Calculated properties

Calculations on cubic LiCo$_5$Se$_8$ (F$\bar{4}$3m) with r²SCAN yield an electronic density of states at the Fermi level N(E$_F$) of 0.31 per eV per atom.
Calculations on Na2Zn(SeO4)2·2H2O (P-1) with r²SCAN yield a B$_0$ of 49 GPa.
With r²SCAN, we obtain for tetragonal SrNiPdSb$_2$ (P4/nmm) a formation enthalpy of -0.68 eV per atom.
Calculations on cubic Mg$_3$Pd$_2$Al (Fd$\bar{3}$m) with r²SCAN yield a mean Bader atomic volume of magnesium of 7.6 Å^3, a mean Bader atomic volume of palladium of 35.6 Å^3 and a mean Bader atomic volume of aluminum of 9.6 Å^3.
With r²SCAN, we obtain for triclinic Ba$_2$Ir$_7$O$_{18}$ (P$\bar{1}$) an average volume per atom of 12.1 Å³/atom.
Calculations on Eu3VO6 (Cmc21) with r²SCAN yield a mean Bader atomic volume of europium of 17.2 Å^3, a mean Bader atomic volume of vanadium of 8.0 Å^3 and a mean Bader atomic volume of oxygen of 15.5 Å^3.
With r2SCAN+rVV10, we obtain for orthorhombic GePH (Cmc2$_1$) a conduction-band effective mass of 0.29 mₑ.
Calculations on rhombohedral Tl$_2$Mo$_9$S$_{11}$ (R$\bar{3}$) with r²SCAN yield a maximum ρλ over the transport axes of 215 ×10⁻¹⁶ Ω m² and a transport spin polarization of 8 %.
With r²SCAN, we obtain for rhombohedral Ba$_2$Pd$_6$AlAs (R$\bar{3}$m) a maximum ρλ over the transport axes of 495 ×10⁻¹⁶ Ω m².
Calculations on i-MAX Sc$_2$W$_4$Al$_3$C$_3$ with r²SCAN yield a 3d-projected local density of states at the Fermi level per eV per scandium atom of 0.54, a 5d-projected local density of states at the Fermi level per eV per tungsten atom of 0.93, a 3p-projected local density of states at the Fermi level per eV per aluminum atom of 0.18 and a 2p-projected local density of states at the Fermi level per eV per carbon atom of 0.11.
With r²SCAN, we obtain for monoclinic CaNi$_3$ZnAl (P2/m) a shear modulus of 58.1 GPa, a Young's modulus E of 149 GPa, a ν of 0.28, a ρ of 5.79 g/cc, an incompressibility K of 111 GPa and a Ranganathan–Ostoja-Starzewski anisotropy index of 0.16.
With r2SCAN+U, we obtain for quadruple perovskite DyCu3Fe4O12 a Dy 5d orbital occupancy per atom of 1.1, a Dy 5d-band center vs. VBM (occupied states) of -3.22 eV, a Cu 3d orbital occupancy per atom of 9.1, a Cu 3d-band center vs. VBM (occupied states) of -3.95 eV, a Fe 3d orbital occupancy per atom of 5.6 and a Fe 3d-band center vs. VBM (occupied states) of -5.51 eV.
Calculations on monoclinic La$_3$MgC (C2/m) with r²SCAN yield a second-order elastic constant C$_{44}$ of 26.4 GPa, a second-order elastic constant C$_{55}$ of 18.9 GPa, a second-order elastic constant C$_{66}$ of 17.4 GPa, a second-order elastic constant C$_{15}$ of -4.9 GPa, a second-order elastic constant C$_{25}$ of -6.0 GPa and a second-order elastic constant C$_{35}$ of 7.4 GPa.
With r²SCAN, we obtain for orthorhombic LaGeF (Cmcm) a shortest Ge–Ge distance of 2.48 Å and a first-neighbor distance r(La–F) of 2.59 Å.
With r²SCAN, we obtain for tetragonal YIrSbO (P4/nmm) an electronic density of states at the Fermi level N(E$_F$) of 0.31 per eV per atom.
With r2SCAN+rVV10, we obtain for triclinic C$_{24}$H$_{22}$CuN$_4$O$_{10}$S$_2$ (P$\bar{1}$) a first-neighbor distance r(O–S) of 1.46 Å and a first-neighbor distance r(N–Cu) of 1.94 Å.